First-principles data

When ordered BaZr0.5Ti0.5Se3 [P-3m1] is calculated with RPBE, the theoretical VBM–CBM gap is 0.00 eV.
When CoNi4Si10 [Immm] ((100)-plane biaxial strain: -3%) is calculated with PBE, the atomic volume is 12.8 Å3/atom.
We ran PBEsol+D3(BJ) on CdInGaSe4 [P222] and found that its atomic volume is 25.6 Å3/atom.
When Bi2RuFeO6 [R3] (uniaxial strain ε = +1.6% along [0001]) is calculated with PBE, the atomic volume is 13.0 Å3/atom.
When FeBC [P-6m2] is calculated with PBEsol, the density of states within about 0.2 eV of the Fermi energy is 0.336 states/eV per atom, the average vF is 3.870 10⁵ m/s, the spin polarization near EF is -65.90 % and the maximum site-projected spin moment is 2.630 μ_B.
We ran rev-vdW-DF2 on ordered MoS0.5SeTe0.5 [P3m1] (P3m1 ordered phase, 23% dissimilar pairs) and found that its theoretical VBM–CBM gap is 0.42 eV.
When LuOs3B2 [P6/mmm] (-1.6% biaxial strain in the (10-10) plane) is calculated with PET-MAD-S 1.6 (machine-learned potential), the E_strained − E_unstrained is 6.822 meV per atom and the half-trace of the in-plane stress tensor (compression negative) is -5.175 GPa.
When ordered HgSe0.8Te0.2 [I-4m2] is calculated with Stillinger-Weber (force field) (remark: without LO-TO splitting), the ω_max(Γ) is 213 cm-1.
When SnSi2O6 [C2] ((100)-plane biaxial strain: -2.4%) is calculated with PBEsol, the atomic volume is 13.7 Å3/atom.
When GaTa [Cmmm] is calculated with r2SCAN (remark: without LO-TO splitting), the ω_max(Γ) is 235 cm-1.
When cubic ZrO is calculated with PBEsol (remark: doubtful), the density of states within about 0.2 eV of the Fermi energy is 0.486 states/eV per atom.
We ran PET-OMat-S (machine-learned potential) on HfSnO4 [P21/m] (+1% biaxial strain in the (010) plane, other dimensions held) and found that its E_strained − E_unstrained is 2.256 meV per atom and its half-trace of the in-plane stress tensor (compression negative) is 2.945 GPa.
We ran HSE06@PBE on ordered W0.5Mo0.5SeTe [P3m1] (under an applied pressure of 0.5 GPa) and found that its theoretical direct gap Eg,dir is 1.783 eV.
When Pb3SnTi2O9 [P4/mmm] is calculated with PBE, the atomic volume is 13.0 Å3/atom.
When CsW2O6 [Fd-3m] ((001)-plane biaxial strain: +2%) is calculated with SevenNet-0 (machine-learned potential), the atomic volume is 16.5 Å3/atom.
When ZrHfCN [P4/mmm] is calculated with SevenNet-l3i5 (machine-learned potential), the formation energy per atom is -1.42 eV/atom.
When Bi2Te3 (R-3m) is measured, a = 4.383, c = 30.487 Å (hexagonal) and the density is 7.7 g/cm³ (rhombohedral, 293 K). We ran PBE+D3(BJ) on Bi2Te3 [R-3m] and found that its cell parameter a is 4.387 Å, its c-axis length is 30.26 Å, its mass density is 7.908 g cm⁻³ and its nearest-neighbor distance averaged over all atoms is 3.104 Å.
When ordered W0.5Mo0.5 [Cmmm] ((001)-plane biaxial strain: -2.4%) is calculated with PBE, the atomic volume is 15.6 Å3/atom.
When a nanosheet of NbS2 is calculated with SevenNet-0 (machine-learned potential), the mean 2D Young's modulus is 72.75 N/m.
We ran PET-MAD-S 1.6 (machine-learned potential) on Cs2CuBiCl6 [P4/mmm] and found that its atomic volume is 29.9 Å3/atom.
When KTiS2 [R-3m] ((11-20)-plane biaxial strain: -3%) is calculated with MACE-MPA-0 (machine-learned potential), the E_strained − E_unstrained is 15.14 meV per atom and the half-trace of the in-plane stress tensor (compression negative) is -3.982 GPa.
We ran revPBE on a nanosheet of NbMoS2Se2 (remark: doubtful) and found that its electron work function is 5.54 eV.
We ran PBE on ordered Hf1.5Zr0.5Co [Fd-3m] and found that its net magnetic moment μ is 0.00 μB/atom.
We ran MACE-MPA-0 (machine-learned potential) on Zn3SSeTe [Cm] (uniaxial [010] strain of -2.4%, laterally clamped) and found that its E_strained − E_unstrained is 4.143 meV per atom and its axial stress under uniaxial loading (tensile positive) is -2.321 GPa.